formula, symmetry, system, theory, calculated direct band gap [eV], lab value
monoclinic In₂O₃, C2/m, "(1 0 0) face, 17.4 Å film", PW91, 0.779, "bulk In2O3 (cubic, Ia-3): band gap 2.8 eV (direct)"